{"compound": "O vacancy decorated with 2 H atoms near the amorphous La2O3/amorphous SiO2 interface", "system": "1.6 Å into the amorphous SiO2 from interface 1", "method": "HSE06", "remark": "one site in one model; the defect moves or rebonds away from this site; the passivant doesn't stay bonded at the defect; an unsure charge correction; its depth differs with its charge; not checked against measurements", "binding energy (positive if bound) relative to 2 separate atoms of interstitial H 3.5 Å into the amorphous SiO2, Fermi level at the VBM of amorphous La2O3 [eV]": 1.15}